Simulation summary

[DFT (LDA)] Co₂RuSi₆ [P3̄m1]: DOS within ~0.2 eV of EF = 0.336 states/eV per atom
[PBE+D3(BJ)] Cu₃O₄Zn [I4mm]: DOS within ~0.2 eV of EF = 0.391 states/eV per atom
[DFT (r2SCAN)] Cl₃CrCs [P6₃/mmc]: DOS within ~0.2 eV of EF = 0.516 states/eV per atom, spin polarization near the Fermi level = 100 %, maximum site-projected spin moment = 3.533 Bohr magnetons; vs expt.: Cl3CrCs (phase not stated): ordered moment = 3.2 μB (for Cr, neutron diffraction)
[DFT (LDA)] MoOS [P4/nmm] (remark: doubtful: it relaxed to a cell whose proportions differ from the given one's by over 8%): DOS within ~0.2 eV of EF = 0.514 states/eV per atom
[DFT (LDA)] Co₅NiRu₂ [P4/mmm]: DOS within ~0.2 eV of EF = 1.393 states/eV per atom, spin polarization near the Fermi level = -20.58 %, maximum site-projected spin moment = 1.524 Bohr magnetons
[DFT (r2SCAN)] WSiC2 [I-42d], +2% biaxial strain in the (001) plane: DOS within ~0.2 eV of EF = 0.672 states/eV per atom
[DFT (LDA)] SSnTe [P6̄m2]: DOS within ~0.2 eV of EF = 0.442 states/eV per atom
[DFT (LDA)] W3Re [P4/mmm]: DOS within ~0.2 eV of EF = 0.662 states/eV per atom, mean Fermi velocity ⟨vF⟩ = 5.528 10⁵ m/s
[DFT (PBEsol)] InNi₂Sb [P2₁], at 9 GPa: DOS within ~0.2 eV of EF = 0.419 states/eV per atom
[DFT (LDA)] Co₃Ge₂SiTi₃ [P6̄]: DOS within ~0.2 eV of EF = 0.778 states/eV per atom
[DFT (PBEsol)] FeMnNiPt [P4mm] (remark: doubtful: the average over energy may be far from the value at the Fermi level itself, and can even change the other way): DOS within ~0.2 eV of EF = 0.758 states/eV per atom, spin polarization near the Fermi level = -35.33 %
[GFN1-xTB (tight binding)] SiGe [P63/mmc]: DOS within ~0.2 eV of EF = 0.493 states/eV per atom, mean Fermi velocity ⟨vF⟩ = 6.287 10⁵ m/s, isotropic shear modulus μ (Hill approximation) = 34.34 GPa, modulus of elasticity (Hill average) = 92.83 GPa, energy relative to the P3̄m1 phase = 366.7 meV per atom
[DFT (r2SCAN)] BaCuP [P6₃/mmc], at 1 GPa: DOS within ~0.2 eV of EF = 0.115 states/eV per atom
[DFT (r2SCAN)] CdPd [Pm3̄m]: DOS within ~0.2 eV of EF = 0.381 states/eV per atom, mean Fermi velocity ⟨vF⟩ = 8.394 10⁵ m/s
[revPBE] KCuAs [P63/mmc] (remark: doubtful): DOS within ~0.2 eV of EF = 0.682 states/eV per atom
[DFT (LDA)] SiTi [Cmmm], +1.5% biaxial strain in the (001) plane: DOS within ~0.2 eV of EF = 0.546 states/eV per atom, E_strained − E_unstrained = 4.202 meV per atom, average in-plane stress (σxx + σyy)/2 (tensile > 0) = 3.241 GPa
[DFT (PBEsol)] AlNTa [P4/nmm]: DOS within ~0.2 eV of EF = 0.360 states/eV per atom
[DFT (PBEsol)] MoS₄V, free-standing 2D crystal, +1.6% uniaxial strain in its plane, at right angles to a shortest lattice vector, other dimensions held: DOS within ~0.2 eV of EF = 0.518 states/eV per atom, E_strained − E_unstrained = 2.456 meV per atom, uniaxial stress (tension positive) = 1.785 N/m
[DFT (PBE)] GeNi₂Pt₂Si₃ [Pm], +2% biaxial strain in the (100) plane, other dimensions held: DOS within ~0.2 eV of EF = 0.292 states/eV per atom, E_strained − E_unstrained = 11.36 meV per atom, average in-plane stress (σxx + σyy)/2 (tensile > 0) = 6.117 GPa
[rSCAN] CGeSiSn [Pmn2₁], +3% uniaxial strain along [100], other dimensions held: DOS within ~0.2 eV of EF = 0.266 states/eV per atom
[DFT (PBEsol)] Hf2ZrTiSi4 [Pm]: DOS within ~0.2 eV of EF = 0.261 states/eV per atom
[DFT (PBE)] Fe2GaAs [P21], +2% biaxial strain in the (001) plane: DOS within ~0.2 eV of EF = 1.045 states/eV per atom
[rev-vdW-DF2] Br₂Cr₂IP [Pmm2], +1.5% shear strain between [100] and [001]: DOS within ~0.2 eV of EF = 0.317 states/eV per atom, spin polarization near the Fermi level = 99.93 %, maximum site-projected spin moment = 3.211 Bohr magnetons, E_strained − E_unstrained = 0.152 meV per atom, shear stress τ = 0.129 GPa
[DFT (PBEsol)] AlMo₆Pt [Pm3̄], +1.6% biaxial strain in the (110) plane, other dimensions held (remark: doubtful): DOS within ~0.2 eV of EF = 0.624 states/eV per atom